[optB86b-vdW] Ba2SeTe(110) slab (P4/mmm), slab thickness = 6.8 Å: EA = 2.49 eV
[HSEsol] Rb2ReCl6 (Fm-3m), (111) surface, 5.7 Å film (remark: not the ground state): EA = 3.55 eV